Compound  Space group  Functional  Energy of formation [eV/atom]
intermetallic TiTa₂W₈  #12  HSE06  -0.06